First-principles data

dissociation of adsorbed Ti(CH₃)Cl₂ into Ti(CH₃)Cl* and Cl* on Si-terminated C54 TiSi₂(111) / harmonic transition-state theory on optB88-vdW//rev-vdW-DF2 (remark: the same calculation in rev-vdW-DF2 missed its lab check on barriers; a pose that displaces a surface atom is lower) / decadic logarithm of the forward rate coefficient in s⁻¹ at 200 °C: 10.5 / decadic logarithm of the forward rate coefficient in s⁻¹ at 300 °C: 10.9 / decadic logarithm of the forward rate coefficient in s⁻¹ at 400 °C: 11.3
baddeleyite-type hafnium oxide, phosphorus at the hafnium position (P_Hf), net spin 0 μB at charge +1 and 1 μB at charge 0, in a metastable form at charge +1 / HSE (remark: one charge is never the lowest (negative U); the carrier changes its orbital on the way; one vibration describes it poorly; the host also self-traps holes; such barriers missed their lab check, and real ones can be far lower) / hole capture barrier Eb (classical, CCD, initial charge state q = 0): 0.16 eV